Calculated properties

## Y2LaC3O9F3 (Amm2, No. 38)
HSE06 results
remark: doubtful: it includes the strain energy of another functional's geometry
ΔE_mix vs. P-62m LaCO3F and P-62m YCO3F: 8.301 meV per atom